{"formula": "AuIn4La12Pd", "sg": "P-62m", "case": "(0001) biaxial strain, ε = -0.75%", "xc": "DFT-PBEsol", "volume [Å³ per atom]": 30.0}
{"formula": "BaCa2Sn", "sg": "Cmcm", "case": "(001) biaxial strain, ε = +0.8%", "xc": "DFT-r2SCAN", "volume [Å³ per atom]": 40.2}
{"formula": "Cd3Hg2S6Zn", "sg": "P3m1", "xc": "DFT-PBEsol", "lowest optical phonon at the zone centre (negative if imaginary) [cm⁻¹]": 21.23}
{"formula": "PtTa2Te6", "sg": "C2/m", "case": "at 0.5 GPa", "xc": "rev-vdW-DF2", "density of states within about 0.2 eV of the Fermi level [states/eV per atom]": 0.422}